Compound & Space group & Case & Theory & Remark & ⁷³Ge isotropic HF parameter a [MHz] & Uniaxial part (A∥ − A_iso)/2 of the Ge-73 hyperfine tensor [MHz] \\
\hline
diamond-cubic germanium & - & N substitutional neighboring a Si substitutional, at the measured lattice, charge 0, spin 1/2, about Cs symmetry, nucleus: Ge with 4 Ge at 2.45 Å, 6.16 Å from the atom with the most spin & PBEsol on HSE06 geometries & the isotropic part lacks core polarization & -10.4 & -0.84 \\
zinc-blende SiGe & F-43m & Ag on Si's site, an ordered alloy, charge 0, spin 1/2, about Cs symmetry, nucleus: Ge with 3 Si at 2.38 to 2.40 Å and 1 Ag at 2.54 Å, with the most spin, mean of 2 alike & r2SCAN on HSE06 geometries & not the lowest state that a search found; not HSE06's ground state; may be spin-contaminated; sensitive to the k-mesh; rough, as it's sensitive to the k-mesh; the isotropic part lacks core polarization & -39.0 & -12.4 \\